{"compound": "strontium metaphosphate", "space_group": "C2", "expt.": "SrP2O6 (phase not stated): formation enthalpy = -587.5 kcal/mol, or -2.831 eV/atom (derived from vapour pressure data, Knudsen effusion)", "method": "r2SCAN meta-GGA", "ΔEf [eV/atom]": -2.7}
{"compound": "KBiFeOsO6", "space_group": "R3", "method": "r2SCAN meta-GGA", "ΔEf [eV/atom]": -1.4}